{"compound": "Cu2Ta3V", "space_group": "No. 38", "method": "r2SCAN meta-GGA", "DOS within ~0.4 eV of E_F [states/eV per atom]": 0.785, "ΔH_mix relative to V2Cu (Fmmm) and Ta2Cu (Fmmm) [meV atom⁻¹]": 27.97}
{"compound": "BCo4La", "space_group": "No. 191", "method": "HSE03", "DOS within ~0.4 eV of E_F [states/eV per atom]": 0.453, "spin polarisation of the electronic states near the Fermi level [%]": -29.09, "maximum local spin moment [Bohr magnetons]": 2.139}
{"compound": "In2Zr", "space_group": "No. 141", "system": "(001) facet, 13.6 Å film", "method": "HSE06 hybrid DFT", "work function [eV]": 3.83}
{"compound": "Pt3Sc2Zn3Zr", "space_group": "No. 38", "method": "BEEF-vdW", "formation energy per atom [eV atom⁻¹]": -0.84}
{"compound": "Al3Nb2Rh", "space_group": "No. 194", "system": "(10-10) facet, 13.5 Å film", "method": "HSE12", "work function [eV]": 3.89}
{"compound": "F6Hg2OZn2", "space_group": "No. 227", "system": "neutral O monovacancy, 44-atom cell, from the pure elements", "method": "SevenNet-l3i5 (machine-learned potential)", "defect formation energy [eV]": 1.98}
{"compound": "As4BGa3", "space_group": "No. 156", "system": "neutral interstitial H atom, 32-atom cell, from the pure elements", "method": "PET-OMat-S (machine-learned potential)", "defect formation energy [eV]": -0.07}
{"compound": "Ba2InMg6", "space_group": "No. 12", "system": "(100) facet, 5.3 Å film", "method": "r2SCAN meta-GGA", "surface energy per unit area [J/m2]": 0.52}
{"compound": "BPt", "space_group": "No. 139", "system": "(100) facet, 5.7 Å film", "method": "r2SCAN meta-GGA", "remark": "doubtful", "work function [eV]": 4.98}
{"compound": "AgBa2CoN", "space_group": "No. 123", "system": "Zn dopant on a Co site, 1 in 6", "method": "DFT (PBEsol)", "DOS within ~0.4 eV of E_F [states/eV per atom]": 0.498}
{"compound": "Nb10Si7", "space_group": "No. 162", "system": "As dopant on a Si site (6-fold site), 1 in 14", "method": "r2SCAN meta-GGA", "unit-cell edge length a [Å]": 7.694, "length of lattice vector c [Å]": 5.322, "mean dopant-site bond length (CN = 6) [Å]": 2.488, "relative change in mean atomic volume [%]": 0.467}
{"compound": "Bi3S2SbTe4", "space_group": "No. 6", "system": "sheet, 1 layer", "method": "TASK", "remark": "doubtful", "ionisation energy [eV]": 5.20}
{"compound": "AsHf2P", "space_group": "No. 160", "system": "Zr dopant on a Hf site (site 2 of 2), 1 in 26", "method": "r2SCAN+SOC", "remark": "doubtful: it includes the strain energy of another functional's geometry", "substitutional energy [eV]": -0.38}
{"compound": "CdCu3La2Sn4", "space_group": "No. 115", "method": "MS2", "calculated energy gap [eV]": 0.00}
{"compound": "WMo2ReSe8", "space_group": "Pm", "system": "sheet, 1 layer", "method": "PET-OMat-S (machine-learned potential)", "remark": "doubtful: it includes the strain energy of another functional's geometry", "formation energy per atom [eV atom⁻¹]": -0.52}
{"compound": "Br6CdInTl", "space_group": "No. 149", "system": "(11-20) facet, 3.5 Å film", "method": "SG4", "conduction band minimum below the vacuum level [eV]": 3.38}
{"compound": "MgO6Sr2Te", "space_group": "No. 12", "method": "HSE06 hybrid DFT", "calculated largest E_g near the Fermi energy [eV]": 4.726, "calculated E_gap (HOMO-LUMO) [eV]": 4.726}
{"compound": "Cu2ZnSiS4", "space_group": "Pmn21", "system": "Se substituting for S (site 1 of 3), 1 in 16", "method": "TM", "calculated largest E_g near the Fermi energy [eV]": 1.429, "calculated E_gap (HOMO-LUMO) [eV]": 1.429, "observed": "undoped Cu2ZnSiS4 (orthorhombic, wurtzite-derived, Pmn21): band gap 3.04 eV"}
{"compound": "MnB3", "space_group": "C2/m", "method": "MACE-MPA-0 (machine-learned potential)", "G_Hill [GPa]": 174.1, "Young's modulus (Voigt–Reuss–Hill average) [GPa]": 427.5, "Poisson's ratio (Voigt–Reuss–Hill average)": 0.228, "longitudinal wave velocity of the polycrystalline aggregate [km s⁻¹]": 9.884, "polycrystalline shear wave velocity [km s⁻¹]": 5.866, "Debye characteristic temperature from elastic data [K]": 1003}
{"compound": "BiS3Sb3Te3", "space_group": "No. 6", "system": "sheet, 2 layers", "method": "HISS+SOC", "calculated energy gap [eV]": 0.72}
{"compound": "C2Mo3N2Zr", "space_group": "No. 12", "system": "(010) facet, 5.9 Å film", "method": "HSE06 hybrid DFT", "calculated energy gap [eV]": 0.00}
{"compound": "Cd2SnO4", "space_group": "Pbam", "system": "Si substituting for Cd, 1 in 8", "method": "HSE12", "calculated largest E_g near the Fermi energy [eV]": 1.304, "calculated E_gap (HOMO-LUMO) [eV]": 0.000}
{"compound": "tetragonal CoH5Mg2", "system": "neutral H monovacancy (site 2 of 2), 32-atom cell", "method": "r2SCANh", "remark": "doubtful: the run may have ended in a false, metastable or unconverged electronic or spin state", "calculated largest E_g near the Fermi energy [eV]": 0.468, "calculated E_gap (HOMO-LUMO) [eV]": 0.000, "total spin moment per cell [Bohr magnetons]": 0.250, "maximum local spin moment [Bohr magnetons]": 0.314, "observed": "undoped CoH5Mg2 (P4/nmm): band gap 2.0 eV (empty Mg p-states to valence band edge, X-ray absorption and emission)"}
{"compound": "AlAsInSb", "space_group": "No. 160", "system": "neutral As monovacancy (next to 3 Al and 1 In), 32-atom cell, from the pure elements", "method": "SevenNet-0 (machine-learned potential)", "defect formation energy [eV]": 2.41}